| Formula | Space group | Functional | net spin moment [μ_B/atom] |
|---|---|---|---|
| ScSn₃ | Cmcm | r²SCAN | 0.00 |